DFT results

compound, space group, theory, result
WMoS2Se2, "P-6m2, hexagonal", optB88-vdW, mean atomic volume 20 Å^3/atom
LiHfPtIn, F-43m, GW (G0W0@HSE06), calculated smallest valence-to-conduction band gap at the same k-point 2.385 eV